DFT results

Crystal	Space group	System	Theory	Remark	Result
monoclinic sodium cuprate(III) (NaCuO2)	C2/m	(1 0 0) slab, 5.7 Å thin film	DFT-PBE	-	computed smallest direct gap 0.882 eV
orthorhombic ordered NiGe0.5Si0.5(0 1 0) slab	Pmn2_1	5.3 Å thin film	DFT (LDA)	doubtful: it includes the strain energy of another functional's geometry	surface energy 2.14 J/m2
monoclinic TaMnGe4(1 0 0) slab	C2/m	12.2 Å thin film	DFT (LDA)	-	computed band gap 0.00 eV
antifluorite dilithium selenide(1 1 1) slab	Fm-3m	10.3 Å thin film	DFT-PBEsol	-	electron affinity 1.44 eV
rhombohedral Y2LuScO6	R3	-	DFT-PBEsol	doubtful	hole mass (harmonic mean over directions) 1.343 m_e
tetragonal PdNiGaAl	P4mm	-	PET-OMat-S (machine-learned potential)	-	shear modulus (Hill average) 45.07 GPa; Young's modulus (Hill average) 122.4 GPa; elastic constant C11 177.0 GPa; elastic constant C12 124.6 GPa; elastic constant C13 130.0 GPa; elastic constant C33 170.3 GPa
rhombohedral AgCrTe2	R3m	neutral Te vacancy defect (4-fold site), 28-atom supercell, elemental reference states	DFT (r2SCAN)	doubtful: it includes the strain energy of another functional's geometry	formation energy 2.41 eV
monoclinic Sn3PbGe4Si4	Cm	-	DFT-PBEsol	-	formation energy 0.13 eV/atom